DFT results

compound & system & method & remark & E$_{def}$,surf [eV] & distortion energy of the adsorbate, E$_{dist}$,ads [eV] & interaction energy of the deformed adsorbate and surface [eV] & change in nonlocal dispersion energy on adsorption [eV] & zero-point energy change upon adsorption (ΔZPE) [eV] & ω$_{max}$ of the adsorbate (harmonic) [cm-1] \\
\hline
BF$_3$ on alpha-cristobalite SiO$_2$(101) bearing 4.9 surface F per nm² & coverage 0.61 per nm², intact & r²SCAN+rVV10 & - & 0.01 & 0.00 & -0.31 & -0.14 & 0.02 & 1473 \\
CO on the Co(0001) surface covered by one monolayer of H occupying fcc threefold hollows & coverage 1.19 per nm², intact & r²SCAN+rVV10 & - & 0.87 & 0.12 & -1.63 & -0.19 & 0.05 & 1846 \\
C$_2$H$_4$/monolayer WS$_2$, freestanding & coverage 0.72 per nm², intact & r²SCAN+rVV10 & - & 0.00 & 0.00 & -0.19 & -0.14 & 0.02 & 3216 \\
HCOOH on the bare GaN(10-10) surface & coverage 1.01 per nm², intact & r²SCAN+rVV10 & at best metastable, as a reacted form is lower in r2SCAN+rVV10 & 0.57 & 2.39 & -4.75 & -0.25 & 0.08 & 3539 \\